DFT results

| compound | symmetry | theory | E_f [eV per atom] |
|---|---|---|---|
| Ba3Pd2Cu2 | C2/m | PET-OMat-S (machine-learned potential) | -0.30 |